## amorphous SiO2 with 4.1 OH per nm², surface O atom (bonded to Si, and to Al of the adsorbate; 0.7 Å below the adsorbate-free surface's top heavy atom; one of 2 alike) beside the adsorbed product of the step O-H* + (O)2AlMe* → (O)3Al* + CH4 (earlier: AlMe3 monomer binds at O-H and loses Me as CH4, then the grafted group loses Me as CH4 to another O-H), coverage 0.69 per nm²
r²SCAN ΔSCF on r²SCAN+rVV10 geometries results
remark: its lab check passed, but had no case like this; one small patch, and a learned potential made the glass; the surface is metastable, as it has a lower form; the product may have lower forms
core-level O 1s binding energy (from the vacuum level of the adsorbate-free surface, calibrated to one measured line): 537.95 eV
core-level O 1s binding-energy shift (relative to the substrate's own line): -0.25 eV
initial-state part of the O 1s shift (relative to the substrate's own line): -0.25 eV
final-state (screening) part of the O 1s shift (relative to the substrate's own line): 0.00 eV

## hydroxylated monoclinic HfO2(-111) surface (2.3 terminal OH/nm², 2.3 bridging OH/nm²), O atom (bonded to C, and to Hf of the surface; one of 2 alike) of intact adsorbed Cr(CO)6, surface coverage 0.76 nm⁻²
r²SCAN ΔSCF on r²SCAN+rVV10 geometries results
remark: its lab check passed, but had no case like this; a bond of the surface opens
core-level O 1s binding energy (from the vacuum level of the adsorbate-free surface, calibrated to one measured line): 538.20 eV
core-level O 1s binding-energy shift (relative to the substrate's own line): 2.99 eV
initial-state part of the O 1s shift (relative to the substrate's own line): 2.48 eV
final-state (screening) part of the O 1s shift (relative to the substrate's own line): 0.51 eV

## surface-hydroxylated m-ZrO2(-111) (4.5 OH_br/nm²), surface O atom (bonded to H and Zr, and to Zn of the adsorbate; 0.4 Å above the adsorbate-free surface's top heavy atom) beside intact adsorbed ZnEt2, surface coverage 0.75 nm⁻²
PBEsol ΔSCF on r²SCAN+rVV10 geometries results
remark: its lab check passed, but had no case like this; a bond of the surface opens
core-level O 1s binding energy (from the vacuum level of the adsorbate-free surface, calibrated to one measured line): 535.96 eV
core-level O 1s binding-energy shift (relative to the substrate's own line): 1.13 eV

## Al2O3(0001) (α phase, hydroxylated, terminal OH: 5.1 nm⁻², bridging OH: 5.1 nm⁻²), O atom (bonded to H and C, and to Al of the surface; donating an H bond to O) of intact adsorbed MeOH, surface coverage 0.73 nm⁻²
PBEsol ΔSCF on r²SCAN+rVV10 geometries results
remark: a bond of the surface opens
core-level O 1s binding energy (from the vacuum level of the adsorbate-free surface, calibrated to one measured line): 540.03 eV
core-level O 1s binding-energy shift (relative to the substrate's own line): 3.52 eV